Formula  Space group  Case  Theory  Electron affinity [eV]  experiment
CSi3  P3m1  (11-20) surface, 3.4 Å film  PW91  4.51  -
trigonal Al2AsGaP2 (11-20) surface  P3m1  5.9 Å film  LDA  5.33  -
InGa2AlSb4  R3m  (11-20) surface, 4.4 Å film  r2SCAN+rVV10  3.77  -
orthorhombic ZnGeN2  Pna21  (100) surface, 8.2 Å film  PBE  4.35  -
wurtzite InN  P63mc  (10-10) surface, 6.2 Å film  PBE  4.55  InN (P63mc): electron affinity = 5.8 eV
tetragonal KMgSb (100) surface  P4/nmm  19.4 Å film  HSE06@PBE  2.41  -
YGaAl2N4  C2/m  (010) surface, 6.1 Å film  HSE06  2.31  -
cubic BN (110) surface  F-43m  10.3 Å film  HSE06@PBE  3.60  BN (cubic, F-43m): electron affinity = -0.3 eV